Calculations on Sb3AsS6 in Pmc21 with r²SCAN+rVV10 yield a bulk elastic modulus of 28 GPa.
Calculations on Ba2Pd(PO4)2 in C2/m, monoclinic with r2SCAN yield a bulk elastic modulus of 66 GPa.
Calculations on TlRhF4 in C2/c, monoclinic with r2SCAN yield a bulk elastic modulus of 49 GPa.
Calculations on Bi3GaSe6 in Cmc21 with r²SCAN+rVV10 yield a bulk elastic modulus of 51 GPa.
With r2SCAN, we obtain for BaMg4Pd2 in P4_2/mnm, tetragonal a bulk elastic modulus of 51 GPa.
With r2SCAN, we obtain for Co2Ni8Rh in C2/m, monoclinic a bulk elastic modulus of 224 GPa.
With r2SCAN, we obtain for CaMnSi in P4/nmm, tetragonal a bulk elastic modulus of 58 GPa.
With r2SCAN, we obtain for MgInCrS4 in Imma, orthorhombic a bulk elastic modulus of 78 GPa.